{"formula": "AgGaGeSe4", "sg": "I-4", "xc": "SG4", "electron effective mass m* [m₀]": 0.14}
{"formula": "Sc2InYN4", "sg": "P4mm", "xc": "BEEF-vdW", "electron effective mass m* [m₀]": 0.30}
{"formula": "Ba2BiSbO5", "sg": "P2_1", "xc": "vdW-DF3-opt1", "electron effective mass m* [m₀]": 0.59}
{"formula": "Rb2PbF2Cl2", "sg": "I4/mmm", "xc": "DFT (PBEsol)", "electron effective mass m* [m₀]": 0.56}
{"formula": "NaHgPS4", "sg": "I-4", "xc": "mTASK", "electron effective mass m* [m₀]": 2.19}
{"formula": "Li3MoS3F3", "sg": "R3", "xc": "DFT-LDA", "electron effective mass m* [m₀]": 0.85}
{"formula": "LaYMo2N6", "sg": "Amm2", "xc": "rVV10", "electron effective mass m* [m₀]": 1.17}
{"formula": "ordered In0.5Ga0.25Al0.25Sb0.25P0.75", "sg": "P1", "xc": "DFT (PBEsol)", "electron effective mass m* [m₀]": 0.09}
{"formula": "LaPO4", "sg": "I4_1/a", "xc": "HSE06 hybrid DFT", "electron effective mass m* [m₀]": 1.69}
{"formula": "Li2TeI6", "sg": "P-31m", "xc": "r²SCAN+D3(BJ)", "remark": "doubtful", "electron effective mass m* [m₀]": 0.63}
{"formula": "BaCa2S3", "sg": "Immm", "xc": "DFT (PBEsol)", "electron effective mass m* [m₀]": 0.47}
{"formula": "SrZrPb2O7", "sg": "C2", "xc": "optB88-vdW", "electron effective mass m* [m₀]": 0.36}
{"formula": "ordered Ga0.8Al0.2P", "sg": "I-4", "xc": "r2SCAN meta-GGA", "remark": "doubtful", "electron effective mass m* [m₀]": 0.33}
{"formula": "Ag2ZnSiS2Se2", "sg": "C2", "xc": "r2SCAN meta-GGA", "electron effective mass m* [m₀]": 0.18}
{"formula": "Ba3Br2Cl4", "sg": "Amm2", "xc": "DFT (PBEsol)", "electron effective mass m* [m₀]": 0.62}
{"formula": "BaCa2I2Br4", "sg": "C2", "xc": "r²SCAN+D4", "electron effective mass m* [m₀]": 0.84}
{"formula": "Zn3InAlSe6", "sg": "R3", "xc": "optB88-vdW", "electron effective mass m* [m₀]": 0.14}
{"formula": "GaAlBSb3", "sg": "C222_1", "xc": "r2SCAN meta-GGA", "electron effective mass m* [m₀]": 0.30}
{"formula": "Ca2TaNbO7", "sg": "Cm", "xc": "r2SCAN meta-GGA", "remark": "doubtful", "electron effective mass m* [m₀]": 2.87}
{"formula": "Ba4Te3O", "sg": "Pm-3m", "xc": "DFT (PBEsol)", "electron effective mass m* [m₀]": 0.36}
{"formula": "Cd2Mg3ZnS6", "sg": "Cm", "xc": "r2SCAN meta-GGA", "electron effective mass m* [m₀]": 0.22}
{"formula": "KTlO2", "sg": "P-3m1", "xc": "r2SCAN meta-GGA", "electron effective mass m* [m₀]": 0.32}
{"formula": "K2NaLiS2", "sg": "P-4m2", "xc": "r2SCAN meta-GGA", "electron effective mass m* [m₀]": 0.34}
{"formula": "CsInI2", "sg": "R-3m", "xc": "DFT-LDA", "electron effective mass m* [m₀]": 0.39}
{"formula": "Rb2NaAsBr2Cl4", "sg": "I4/mmm", "xc": "MS-B86bl", "electron effective mass m* [m₀]": 0.60}
{"formula": "KSrRhF6", "sg": "P312", "xc": "HISS", "remark": "doubtful", "electron effective mass m* [m₀]": 3.76}
{"formula": "InAgSSe", "sg": "R-3m", "xc": "HSE06 hybrid DFT", "electron effective mass m* [m₀]": 0.16}
{"formula": "K5NaO2S", "sg": "Cm", "xc": "DFT (PBEsol)", "electron effective mass m* [m₀]": 0.36}
{"formula": "KTlS", "sg": "P2_1/m", "xc": "r²SCAN+rVV10+SOC", "electron effective mass m* [m₀]": 0.42}
{"formula": "Hf2TiO6", "sg": "C2/m", "xc": "MS0", "electron effective mass m* [m₀]": 1.91}
{"formula": "CsAuCl6", "sg": "R-3", "xc": "r²SCAN+D3(BJ)-ATM", "remark": "doubtful", "electron effective mass m* [m₀]": 2.82}
{"formula": "KHBrI", "sg": "Pm", "xc": "DFT-LDA", "electron effective mass m* [m₀]": 0.33}